First-principles data

the RPA on formation and cohesion (on r2SCAN's orbitals) run on C15 NaPt2 (Fd-3m) finished: RPA cohesive energy = 4.39 eV per atom, RPA energy of formation ΔEf = -0.332 eV per atom
the RPA on formation and cohesion (on r2SCAN's orbitals) run on Nb3AlC2 (P63/mmc) finished: RPA cohesive energy = 7.04 eV per atom, RPA energy of formation ΔEf = -0.66 eV per atom
the RPA on formation and cohesion (on r2SCAN's orbitals) run on α-Ta3Ge finished: RPA cohesive energy = 7.33 eV per atom, RPA energy of formation ΔEf = -0.31 eV per atom
the RPA on formation and cohesion (on r2SCAN's orbitals) run on Pd3Au2Bi (P-3m1) finished: RPA cohesive energy = 3.49 eV per atom, RPA energy of formation ΔEf = -0.18 eV per atom